Within r2SCAN, the (1 1 0) surface of ordered Mg0.5Zn0.5Hf0.5Zr0.5 (No. 99) (4.4-Å-thick slab) is found to have a work function of 3.65 eV.